Simulation summary

When an In1 Sb4 Te7(0001) slab in P-3m1, #164 is calculated with r2SCAN+rVV10, the γ$_{surf}$ is 0.17 J/m2.
When MgZnTeSe in P3m1 (temperature: 900, bands: hse06, carriers: electrons, doping: 19) is calculated with AMSET without the carriers' screening of phonons (r2SCAN's bands fitted to HSE06's, with spin-orbit coupling), the n-type Seebeck coefficient S (10¹⁹ cm⁻³, 900 K, AMSET) is -229 μV/K, the maximum n-type power factor at 900 K (AMSET) is 6.1 μW/(cm K²), the n-type PF_max at 900 K (AMSET, best axis) is 6.4 μW/(cm K²), the AMSET n-type PF_best/PF_worst at 900 K and the optimal doping for the best axis is 1.1 and the maximum n-type thermoelectric figure of merit at 900 K for an assumed κ$_L$ is 0.35.
When Cu1 O8 W2 Zn1 in P-1, #2 is calculated with r2SCAN+U, the volume is 11.0 Å³ per atom.
When Sc2GeTe4 in C2/m is calculated with r2SCAN+rVV10, the volume is 29.3 Å³ per atom.
When a Sc2 Si3(010) slab in Fdd2, #43 is calculated with r²SCAN, the γ$_{surf}$ is 1.23 J/m2.
When Ag2 Ga1 Zn1 in Fm-3m, #225 is calculated with r2SCAN, with independent particles, the extinction coefficient k of the film at 248 nm is 1.90 and the Re(ñ) of the film at 248 nm is 0.72.
We ran r²SCAN on Ni3 O6 Tl1 in C2/m, #12 and found that its E$_{form}$ is -0.96 eV/atom.
We ran HSE06 on Ga1 La1 Se2 in Pm, #6 and found that its calculated band gap E$_g$ is 0.97 eV.
When the (211) surface of Al2PbTe in I-42d is calculated with r2SCAN+rVV10, the γ$_{surf}$ is 0.58 J/m2.
We ran r²SCAN on Ca1 Ni5 Si2 in Immm, #71 and found that its mass per unit volume is 6.13 g/cm3, its E$_{hull}$ (compound itself excluded from the hull) is 35 meV atom⁻¹, its cohesive energy is 4.79 eV/atom and its DOS at the Fermi level is 0.51 per eV per atom.
We ran r2SCAN+rVV10 on Mg2 Te3 Zn1 in Cc, #9 and found that its a-axis lattice thermal conductivity at 300 K (r2SCAN, phonon BTE) is 10.41 W/mK, its BTE-calculated b-direction phonon thermal conductivity κ$_{ph}$ at 300 K in r2SCAN is 9.39 W/mK, its lattice thermal conductivity κ$_L$ in the c direction at 300 K from the phonon BTE with the r2SCAN functional is 10.42 W/mK, its phonon MFP at 50% of cumulative κ$_L$ at 300 K from the Boltzmann transport equation with r2SCAN is 250.5 nm, its average lattice thermal conductivity κ$_L$ at 300 K without isotope scattering (Boltzmann transport equation, r2SCAN) is 10.26 W/mK and its four-phonon scattering rate of heat-carrying phonons normalized to their total rate at 300 K (Boltzmann equation, r2SCAN functional) is 18.0 %.
When Ga12 O19 Sr1 in P6$_3$mc, #186 is calculated with r²SCAN, the magnetization M is 0.00 μB per atom.